Computed values

YCoC (P42/mmc), species: Mg, start: crystal by r2SCAN → energy given off on taking up solid Mg 0.00 eV per Mg atom, mass that the first step takes up as Mg 0.0 %